{"formula": "GaAl3As4 (gallium aluminum arsenide)", "sg": "P3m1, No. 156", "case": "neutral Ga-on-As antisite (Ga(As)) (site 4 of 4), supercell size: 32 atoms, reference: pure elements", "xc": "DFT-HSE06", "remark": "doubtful: it includes the strain energy of another functional's geometry", "defect formation energy [eV]": 3.42}
{"formula": "ZrPtIn", "sg": "F-43m", "case": "neutral Pt-on-In antisite, 24-atom cell, from the pure elements", "xc": "DFT-HSE06", "remark": "doubtful: it includes the strain energy of another functional's geometry", "defect formation energy [eV]": 0.45}